BCl₃* dissociation to BCl₂* + Cl* at the (111) surface of iridium by optB88-vdW//rev-vdW-DF2 (remark: the same calculation in rev-vdW-DF2 missed its lab check) → activation energy from the adsorbed reactant 0.09 eV, transition-state energy relative to the gas-phase reactant -1.14 eV